Calculated properties

We ran r2SCAN meta-GGA on the (310) surface of Mn3Al4Ge2 in Fdd2 and found that its surface formation energy is 1.19 J m⁻². When Fe4 Mn3 Si3 V2 in Imm2 is calculated with r2SCAN meta-GGA, the shear modulus of elasticity is 161 GPa and the Young modulus is 398 GPa. When pyrite-type CdSe2 in Pa-3 is calculated with r2SCAN's bands fitted to HSE06's (with spin-orbit coupling), the SOC-included HSE06 gap of the input bands is 1.47 eV. We ran r2SCAN+D4 on Li1 Se1 in C2/m and found that its formation energy from the elements is -0.96 eV per atom.